DFT results

monoclinic AuSbF2 (space group C2) / r2SCAN+rVV10 / E_form: -1.6 eV per atom
tetragonal V2Cr3Si (space group P4/nmm) / r2SCAN / E_form: -0.2 eV per atom
triclinic CrIr2O7 (space group P-1) / r2SCAN+rVV10 / E_form: -1.2 eV per atom
orthorhombic BaNiS2 (space group Cmcm) / r2SCAN+rVV10 / E_form: -1.4 eV per atom